Calculated properties

Calculations on CsRbK2BeAs2 (space group R3m) with r²SCAN (remark: without LO-TO splitting) yield a maximum zone-center phonon frequency (no LO-TO splitting) of 790 cm⁻¹.
Calculations on BiK2LiI6 (space group R3) with GGA-PBEsol yield a CBM effective mass of 0.66 m0.